Formula, Symmetry, System, Method, Remark, Result, measured
rhombohedral Mg2CdZn3O6, R3, -, DFT (PBEsol), -, theoretical bandgap energy 1.20 eV, -
rhombohedral Bi2Te3, R-3m, "free-standing 2D crystal, N = 3 layers", rev-vdW-DF2, -, E_vac − E_CBM 4.74 eV, Bi2Te3 (R-3m): electron affinity 5.2 eV
orthorhombic TaIrSi(010) slab, Pnma, slab thickness = 3.8 Å, optB88-vdW, -, vacuum work function 4.98 eV, -
hexagonal Cu2Bi2Al2S3Cl8, P63/m, "free-standing 2D crystal, 1 layer thick", vdW-DF-C09, -, E_vac − E_CBM 4.94 eV, -
cubic ordered ZnSe0.75S0.25, P-43m, -, PBE+U, doubtful: it includes the strain energy of another functional's geometry, "energy of mixing ΔE_mix (reference states: ZnSe and ZnS, both in space group F-43m) 6.893 meV per atom", -
trigonal Au3MgZn2, P-3m1, -, DFT (PBEsol), -, E_f -0.36 eV/atom, -
tetragonal AgCuSn(001) slab, I4/mmm, slab thickness = 12.8 Å, PET-MAD-S 1.6 (machine-learned potential), -, surface energy σ 0.55 J/m^2, -
monoclinic In4Al2P3As3, Cm, -, DFT (PBEsol), -, E_f -0.27 eV/atom, -
tetragonal ordered Si0.5Ge0.5O2, P-4m2, -, rev-vdW-DF2, -, lattice parameter a 2.939 Å; lattice constant c 7.797 Å; theoretical density 4.061 g cm⁻³; nearest-neighbor distance averaged over all atoms 1.722 Å; average distance from Ge to its 4 nearest neighbors 1.775 Å, -
rhombohedral KO3Br(11-20) slab, R3m, slab thickness = 8.9 Å, PBE+D4, -, IP 6.48 eV, -
hexagonal Nb4VSe8, P63/mmc, "S substitutional on Se (S_Se) (3-fold site), 1-in-16 replacement", DFT (PBEsol), -, electronic DOS in a window of about ±0.4 eV centered on the Fermi energy 0.409 states/eV per atom; spin polarization ratio near the Fermi energy 30.64 %; net spin magnetization integrated over the cell 3.323 Bohr magnetons; largest single-site spin moment (m_max) 1.543 Bohr magnetons, -
monoclinic Li6AsPO8, Pm, -, PBE+D3(BJ), -, me* 0.78 mₑ, -